{"formula": "hexagonal As1 Au1 C2 Ta4", "sg": "P-6m2", "case": "Si(As), 1-in-4 replacement", "xc": "DFT (PBEsol)", "substitution energy [eV]": 0.26}
{"formula": "CaCO3-IIIb", "sg": "P-1", "case": "(100) surface, 8.7 Å film", "xc": "DFT (r2SCAN)", "EA [eV]": 0.73}